At the r2SCAN+rVV10 level, Ni/Rh(111) (single adatom, B step, triangular microfacet) (remark: the slab's magnetism may be an artefact) shows a step attachment energy at the ascending step edge, relative to the terrace (negative if bound to the step) of -0.749 eV. At the PBEsol level, an isolated Zr adatom at the A step of stepped Ru(0001) (square microfacet) shows a step attachment energy at the ascending step edge, relative to the terrace (negative if bound to the step) of -1.170 eV. At the PBEsol level, Bi/Hf(0001) (single adatom, B step, triangular microfacet) shows a step attachment energy at the ascending step edge, relative to the terrace (negative if bound to the step) of -0.607 eV. At the r2SCAN+rVV10 level, a single Hf adatom at an A step (with a square microfacet) of Ir(111) shows a step attachment energy at the ascending step edge, relative to the terrace (negative if bound to the step) of -1.529 eV. At the RPBE level, a single Zr adatom at a close-packed step of V(110) shows a step attachment energy at the ascending step edge, relative to the terrace (negative if bound to the step) of -0.854 eV. According to PBEsol, a single Al adatom at an A step (with a square microfacet) of Ag(111) (remark: the adatom is metastable, as it's lower once it enters or rearranges the surface) has a step attachment energy at the ascending step edge, relative to the terrace (negative if bound to the step) of -0.782 eV. At the PBEsol level, Bi/Pt(111) (single adatom, B step, triangular microfacet) shows a step attachment energy at the ascending step edge, relative to the terrace (negative if bound to the step) of -0.529 eV. At the r2SCAN+rVV10 level, a single Co adatom at a B step (with a triangular microfacet) of Os(0001) shows a step attachment energy at the ascending step edge, relative to the terrace (negative if bound to the step) of -0.640 eV.